Calculated properties

cubic OsAl (space group Pm-3m), Hf solute, rich limits set by the pure elements or spontaneous vacancies, ignoring other compounds by RPBE on r²SCAN geometries (remark: the same calculation in r2SCAN missed its lab check) => equilibrium activation energy of diffusion by Al vacancies, from its most stable site (Os-rich) 5.87 eV, equilibrium activation energy of diffusion by Al vacancies, from its most stable site (Al-rich) 6.86 eV
tetragonal NbAl3 (space group I4/mmm), Sb solute, rich limits set by the pure elements or spontaneous vacancies, ignoring other compounds by RPBE on r²SCAN geometries (remark: the same calculation in r2SCAN missed its lab check) => equilibrium activation energy of diffusion by Al vacancies, from its most stable site (Nb-rich) 1.82 eV, equilibrium activation energy of diffusion by Al vacancies, from its most stable site (Al-rich) 2.38 eV
CuAl2 (space group I4/mcm), dissolved K, rich limits set by the pure elements or spontaneous vacancies, ignoring other compounds by DFT-r2SCAN (remark: this method missed its lab check) => equilibrium activation energy of diffusion by Al vacancies, from its most stable site (Cu-rich) 1.58 eV, equilibrium activation energy of diffusion by Al vacancies, from its most stable site (Al-rich) 1.82 eV